DFT results

When the recoil ejection of Si(CH3) from the surface of Si(111), with one CH3 on each top Si atom (kick along the outward normal to the group Si(CH3) as a whole, which has 3 Si-Si bonds to the surface and whose Si lies 2.30 Å below the highest atom, 1.15 nm² cell at 0 K, one trajectory after a recoil of 8.971 eV) is calculated with r2SCAN molecular dynamics, the Si(CH3) height at 8.43 fs relative to its initial position is 0.520 Å, the Si(CH3) height at 17.26 fs relative to its initial position is 1.02 Å, the Si(CH3) height at 29.26 fs relative to its initial position is 1.55 Å, the Si(CH3) height at 44.26 fs relative to its initial position is 2.03 Å, the Si(CH3) height at 65.26 fs relative to its initial position is 2.52 Å and the Si(CH3) height at 90.76 fs relative to its initial position is 3.00 Å.